First-principles data

1. MgCdZnO3 [P-3m1], P-3m1 order with 0% unlike pairs: SevenNet-l3i5 (machine-learned potential) formation energy -1.64 eV atom⁻¹